DFT results

compound & symmetry & case & theory & result \\
\hline
monoclinic BaTi2AlO6 & Cm, monoclinic & uniaxially strained by +2% along [001] & optB88-vdW & largest atomic spin magnetic moment 0.694 μ_B \\
hexagonal NpP & P-6m2, hexagonal & - & PBEsol & cell volume per atom 21.2 Å³/atom \\
UFeS3 & Cmcm & - & WC & net magnetization 0.40 Bohr magnetons per atom \\
SrLa2Al2Ge4 & P1 & Cm order & HSE06 & theoretical E_g 0.00 eV \\